First-principles data

gaseous [GeI2]2
functional: PBE0-D3(BJ)
min. d(Ge-I) (central atom–ligand): 2.580 Å
maximum Ge-I distance between the central atom and its ligands: 2.807 Å
intrinsic atomic orbital charge on the central Ge: 0.23 e
Bader charge of the central Ge atom: 0.77 e
distance between the two central atoms: 3.548 Å